First-principles data

W₂Al (P3̄m1, No. 164) | r2SCAN | mean density of states in a window of roughly ±0.2 eV centred on EF: 0.479 states/eV per atom | Fermi-surface average of vF: 6.168 10⁵ m/s | unscreened plasma energy averaged over polarisation directions: 6.115 eV | unscreened plasma energy in the basal plane: 6.385 eV | unscreened plasma frequency along c: 5.536 eV | ρ0λ averaged over transport directions: 9.597 10⁻¹⁶ Ω m²
divanadium hydride (V₂H) (C2/m, No. 12) | HSEsol | calculated band gap: 0.0 eV; vs measured: VH0.5 (alloy): band gap = 0 eV (a metal, no gap)
MgHgSn₂P₄ (I4̄, No. 82), +0.8% axial strain in the [001] direction | vdW-DF-cx | strain-induced change in total energy: 0.230 meV atom⁻¹ | axial stress under uniaxial loading (tensile positive): 0.373 GPa
MgH₄O₂Br₂ (C2/m, No. 12) | r2SCAN | calculated minimum direct band gap: 5.204 eV
NaReCl₆ (R3̄, No. 148) | PBEsol | lowest zone-center optical phonon frequency (negative if imaginary): 53.10 cm^-1
MgIn₂ (Cmmm, No. 65) | HSE06 | calculated band gap: 0.0 eV
ScTaO₂ (R3m, No. 160) | LDA | mean density of states in a window of roughly ±0.2 eV centred on EF: 0.320 states/eV per atom | Fermi-surface average of vF: 3.304 10⁵ m/s
CrC (Cmcm) | LDA | mean density of states in a window of roughly ±0.2 eV centred on EF: 0.577 states/eV per atom | Fermi-surface average of vF: 3.640 10⁵ m/s
Ni₂Ga₂Sn (P3̄m1, No. 164) | r2SCAN+rVV10 | volume per atom: 15 Å^3/atom
Cs2HgClBr3 (Immm), +1% biaxial strain in the (100) plane | r2SCAN | lowest zone-center optical phonon frequency (negative if imaginary): 30.34 cm^-1 | mean clamped-ion dielectric constant: 3.338 | long-wavelength refractive index n∞ averaged over polarisation directions: 1.827
CdBeZn₂S₄ (R3m, No. 160) | LDA | enthalpy of formation: -0.9 eV/atom
SrGaTlS4 (P4/nbm) | r2SCAN0 | volume per atom: 25 Å^3/atom
Ti₃Ru (P4/mmm, No. 123) | OFR2 | mean density of states in a window of roughly ±0.2 eV centred on EF: 1.235 states/eV per atom | Fermi-surface average of vF: 2.779 10⁵ m/s
rhombohedral barium titanate, (112̄0)-plane biaxial strain: -1.6% | r2SCAN | lowest zone-center optical phonon frequency (negative if imaginary): 147.8 cm^-1 | mean clamped-ion dielectric constant: 5.477 | long-wavelength refractive index n∞ averaged over polarisation directions: 2.340; vs measured: unstrained BaTiO3 (P4mm): electronic permittivity = 5.76 (approximate, square of visible refractive index 2.4), refractive index = 2.4 (average)
MgScRh (I4mm, No. 107) | PBEsol | enthalpy of formation: -0.6 eV/atom
MgBiO3 (R-3), -2% biaxial strain in the (10-10) plane | BEEF-vdW | strain-induced change in total energy: 8.061 meV atom⁻¹ | half-trace of the in-plane stress tensor (compression negative): -4.389 GPa